Relaxed structures from a DFT study of the reaction Ta(NMe2)5 → Ta(NMe2)4* + NMe2* (dissociative adsorption) on bare Rh(111)

They can include metastable forms and reference structures, such as a clean host or a free molecule. Learned potentials proposed many of the starting structures, and made any amorphous part.

A slab (C10H30N5Rh64Ta, net moment 0.8 μB), relaxed in r2SCAN+rVV10 with the first 32 atoms held:
110
Lattice="10.7142 0 0 -5.3571 9.2788 0 0 0 27.5" pbc="T T F"
Rh 0 1.546 6
Rh 2.679 1.546 6
Rh 5.357 1.546 6
Rh 8.036 1.546 6
Rh -1.339 3.866 6
Rh 1.339 3.866 6
Rh 4.018 3.866 6
Rh 6.696 3.866 6
Rh -2.679 6.186 6
Rh 0 6.186 6
Rh 2.679 6.186 6
Rh 5.357 6.186 6
Rh -4.018 8.506 6
Rh -1.339 8.506 6
Rh 1.339 8.506 6
Rh 4.018 8.506 6
Rh 1.339 0.773 8.187
Rh 4.018 0.773 8.187
Rh 6.696 0.773 8.187
Rh 9.375 0.773 8.187
Rh 0 3.093 8.187
Rh 2.679 3.093 8.187
Rh 5.357 3.093 8.187
Rh 8.036 3.093 8.187
Rh -1.339 5.413 8.187
Rh 1.339 5.413 8.187
Rh 4.018 5.413 8.187
Rh 6.696 5.413 8.187
Rh -2.679 7.732 8.187
Rh 0 7.732 8.187
Rh 2.679 7.732 8.187
Rh 5.357 7.732 8.187
Rh 0 0.001 10.339
Rh 2.679 0 10.343
Rh 5.358 0.001 10.338
Rh -1.339 2.318 10.343
Rh 1.342 2.318 10.344
Rh 6.697 2.317 10.344
Rh -0.001 4.636 10.336
Rh 2.679 4.638 10.34
Rh 5.358 4.639 10.336
Rh 8.035 4.638 10.339
Rh -4.016 6.96 10.339
Rh -1.339 6.96 10.337
Rh 1.34 6.959 10.337
Rh 4.016 6.96 10.337
Rh 8.035 0.003 10.351
Rh 4.015 2.318 10.351
Rh -0.001 1.547 12.492
Rh 2.676 1.544 12.534
Rh 5.357 1.549 12.495
Rh 8.037 1.552 12.534
Rh -1.334 3.878 12.5
Rh 1.334 3.875 12.496
Rh 4.017 3.877 12.504
Rh 6.697 3.875 12.493
Rh -2.679 6.187 12.504
Rh -0.003 6.179 12.491
Rh 2.679 6.187 12.499
Rh 5.359 6.196 12.491
Rh -4.023 8.497 12.501
Rh -1.339 8.499 12.493
Rh 1.338 8.497 12.503
Rh 4.023 8.5 12.499
H 2.534 1.149 14.456
H 8.166 1.941 14.456
H 4.191 4.48 14.923
H 1.149 7.878 14.945
H 5.891 3.986 15.009
H -0.547 8.384 15.016
H 7.659 0.392 15.234
H 3.036 2.701 15.231
C 8.044 1.383 15.449
C 2.653 1.709 15.448
H 8.052 3.964 15.646
C 5.061 4.366 15.61
C 0.276 8.004 15.625
H -2.712 8.408 15.658
H 9.079 1.313 15.815
H 1.617 1.78 15.811
H 5.307 5.386 15.943
H 0.02 6.988 15.966
N 3.499 0.957 16.318
N 7.197 2.14 16.314
C 7.828 3.425 16.581
C -2.489 8.951 16.591
N 4.765 3.483 16.707
N 0.574 8.894 16.716
H 2.77 4.191 16.886
H 2.566 8.183 16.897
Ta 5.348 1.549 16.997
H 8.784 3.275 17.1
H -3.446 9.104 17.109
H 7.19 4.06 17.194
H -1.851 8.321 17.207
C 3.67 4.028 17.498
C 1.668 8.353 17.509
H 3.951 5.004 17.919
H 1.386 7.382 17.94
H 3.406 3.358 18.317
H 1.936 9.03 18.322
N 5.348 1.555 18.969
H 6.329 3.403 19.142
H -0.991 8.988 19.156
C 4.761 0.509 19.782
C 5.937 2.606 19.774
H 3.943 0.901 20.401
H 6.759 2.218 20.391
H 5.51 0.072 20.458
H 5.192 3.045 20.451

A slab (C10H30N5Rh64Ta, net moment 2.1 μB), relaxed in r2SCAN+rVV10 with the first 32 atoms held:
110
Lattice="10.7142 0 0 -5.3571 9.2788 0 0 0 27.5" pbc="T T F"
Rh 0 1.546 6
Rh 2.679 1.546 6
Rh 5.357 1.546 6
Rh 8.036 1.546 6
Rh -1.339 3.866 6
Rh 1.339 3.866 6
Rh 4.018 3.866 6
Rh 6.696 3.866 6
Rh -2.679 6.186 6
Rh 0 6.186 6
Rh 2.679 6.186 6
Rh 5.357 6.186 6
Rh -4.018 8.506 6
Rh -1.339 8.506 6
Rh 1.339 8.506 6
Rh 4.018 8.506 6
Rh 1.339 0.773 8.187
Rh 4.018 0.773 8.187
Rh 6.696 0.773 8.187
Rh 9.375 0.773 8.187
Rh 0 3.093 8.187
Rh 2.679 3.093 8.187
Rh 5.357 3.093 8.187
Rh 8.036 3.093 8.187
Rh -1.339 5.413 8.187
Rh 1.339 5.413 8.187
Rh 4.018 5.413 8.187
Rh 6.696 5.413 8.187
Rh -2.679 7.732 8.187
Rh 0 7.732 8.187
Rh 2.679 7.732 8.187
Rh 5.357 7.732 8.187
Rh 8.022 0.001 10.337
Rh 1.344 2.316 10.319
Rh 4.028 2.305 10.317
Rh 9.366 2.322 10.326
Rh -0.016 4.647 10.333
Rh 2.671 4.647 10.307
Rh 5.362 4.639 10.317
Rh -4.003 6.956 10.315
Rh 4.009 6.959 10.31
Rh -5.354 9.275 10.321
Rh -2.66 9.266 10.338
Rh 6.688 2.329 10.35
Rh 8.012 4.634 10.362
Rh -1.324 6.959 10.416
Rh 1.313 6.972 10.381
Rh 0.004 9.267 10.429
Rh 3.988 3.875 12.432
Rh 2.703 6.176 12.444
Rh 0.003 1.543 12.483
Rh 2.663 1.541 12.462
Rh 5.371 1.567 12.507
Rh 8.061 1.56 12.474
Rh -1.356 3.838 12.474
Rh 1.333 3.834 12.451
Rh -2.71 6.161 12.49
Rh 5.359 6.2 12.458
Rh -4.029 8.504 12.464
Rh 4.048 8.509 12.46
Rh 6.638 3.877 12.697
Rh 0.015 6.113 12.74
Rh -1.36 8.503 12.786
Rh 1.408 8.524 12.751
H 3.868 3.733 14.391
N 5.984 3.484 14.593
H 1.29 3.865 14.748
H 4.005 8.535 14.739
H 2.683 1.369 14.789
N 0.168 5.643 14.842
H -3.885 8.612 14.824
H 2.265 5.332 14.944
H 3.238 6.947 14.87
Ta 0.041 7.703 14.869
N 1.903 8.606 14.851
N -1.78 8.739 14.893
H 8.138 1.216 15.048
H 4.442 1.39 15.015
H -1.026 3.941 15.018
C 4.731 4.029 15.039
H -3.069 7.055 14.994
H 4.737 5.131 15.123
H -1.918 5.455 15.064
H 6.387 1.229 15.175
C 1.334 4.856 15.243
C 3.174 7.977 15.216
C 3.529 0.867 15.299
C -3.033 8.098 15.308
C 7.274 0.662 15.445
H 7.896 3.25 15.403
C -1.002 4.973 15.398
C 6.924 3.644 15.678
H 4.465 3.616 16.03
H 7.038 4.701 15.971
H 1.326 4.683 16.327
H 3.332 8.026 16.301
H 3.369 0.969 16.38
H -3.177 8.161 16.394
H 7.362 0.588 16.538
H -0.959 4.961 16.497
H 6.567 3.109 16.574
N 0.014 7.718 16.938
H 1.852 6.663 16.977
H -1.747 8.74 17.495
C 1.115 7.093 17.65
C -0.89 8.246 17.935
H 0.757 6.286 18.309
H 1.638 7.819 18.294
H -1.267 7.446 18.593
H -0.382 8.975 18.586

A slab (C10H30N5Rh64Ta, net moment 2.5 μB), relaxed in r2SCAN+rVV10 with the first 32 atoms held:
110
Lattice="10.7142 0 0 -5.3571 9.2788 0 0 0 27.5" pbc="T T F"
Rh 0 1.546 6
Rh 2.679 1.546 6
Rh 5.357 1.546 6
Rh 8.036 1.546 6
Rh -1.339 3.866 6
Rh 1.339 3.866 6
Rh 4.018 3.866 6
Rh 6.696 3.866 6
Rh -2.679 6.186 6
Rh 0 6.186 6
Rh 2.679 6.186 6
Rh 5.357 6.186 6
Rh -4.018 8.506 6
Rh -1.339 8.506 6
Rh 1.339 8.506 6
Rh 4.018 8.506 6
Rh 1.339 0.773 8.187
Rh 4.018 0.773 8.187
Rh 6.696 0.773 8.187
Rh 9.375 0.773 8.187
Rh 0 3.093 8.187
Rh 2.679 3.093 8.187
Rh 5.357 3.093 8.187
Rh 8.036 3.093 8.187
Rh -1.339 5.413 8.187
Rh 1.339 5.413 8.187
Rh 4.018 5.413 8.187
Rh 6.696 5.413 8.187
Rh -2.679 7.732 8.187
Rh 0 7.732 8.187
Rh 2.679 7.732 8.187
Rh 5.357 7.732 8.187
Rh 2.662 0 10.343
Rh 1.326 2.301 10.342
Rh 4.014 2.31 10.308
Rh 6.707 2.314 10.329
Rh -0.014 4.639 10.315
Rh 2.675 4.641 10.303
Rh 5.362 4.649 10.306
Rh -4.027 6.973 10.34
Rh -1.349 6.965 10.326
Rh 1.333 6.973 10.318
Rh 4.027 6.981 10.341
Rh 5.362 0.034 10.367
Rh -1.325 2.297 10.359
Rh 8.008 4.618 10.366
Rh 2.705 9.277 10.361
Rh -5.35 9.276 10.482
Rh 1.322 3.899 12.449
Rh 3.958 3.9 12.406
Rh 2.698 1.546 12.454
Rh 8.057 1.53 12.479
Rh -1.338 3.873 12.478
Rh -2.663 6.141 12.47
Rh -0.004 6.188 12.483
Rh 2.64 6.184 12.453
Rh 5.364 6.173 12.451
Rh -1.289 8.517 12.471
Rh 1.328 8.501 12.484
Rh 5.362 1.583 12.606
Rh 6.66 3.846 12.596
Rh -3.914 8.451 12.738
Rh 0.024 1.574 12.797
Rh 3.988 8.469 12.776
N 5.801 2.839 14.238
H 3.929 3.878 14.455
H 7.601 1.877 14.629
H 2.32 2.166 14.684
H -1.363 3.447 14.745
H 4.522 6.096 14.711
H 2.755 6.219 14.755
H -2.512 6.257 14.764
N -3.445 8.15 14.837
N 0.227 2.04 14.922
H 1.506 3.716 14.864
N 3.771 8.057 14.916
Ta -5.219 9.225 14.869
H 3.201 0.55 15.034
H 6.45 6.191 14.986
C 4.743 3.424 15.052
H -1.351 8.269 15.061
H 1.719 8.527 15.122
C 6.762 2.313 15.18
C 1.514 2.67 15.219
C 3.694 6.627 15.182
C -3.371 6.748 15.264
C -2.252 8.808 15.393
C -0.839 2.859 15.517
C 2.674 8.695 15.642
H 8.195 0.484 15.71
H 4.292 2.655 15.694
H 5.156 4.209 15.701
H 6.302 1.54 15.811
H 7.143 3.117 15.827
H 9.146 2.24 16.037
H -0.421 3.564 16.242
H 1.73 2.665 16.297
H 3.68 6.424 16.263
H -3.205 6.685 16.348
H -2.3 8.797 16.492
H 2.619 8.295 16.662
N 0.169 0.004 16.942
H 5.454 7.167 16.989
H 0.281 2.043 17.487
C 5.485 8.023 17.661
C 0.244 1.056 17.931
H -4.347 7.899 18.309
H 4.601 7.962 18.317
H 1.134 0.941 18.571
H 10.085 1.029 18.605
